First-principles data

Crystal	Space group	Functional	Wavelength of the dip in reflectivity [nm]	R at the reflectance dip [%]
trigonal HLaPdSb	P3m1	r2SCAN	660	28
trigonal As2PZr3	P-3m1	r2SCAN	610	39
Co3Ru	I4/mmm	r2SCAN	440	58
tetragonal Al2SrZn2	I4/mmm	r2SCAN	710	50
Sc2GaAl3	Fmmm	r2SCAN	500	48
Sc5Re2C7	Cmmm	r2SCAN	530	42
cubic Au4SnSr	F-43m	r2SCAN	700	45
tetragonal CoNiZn2	I4/mmm	r2SCAN	420	41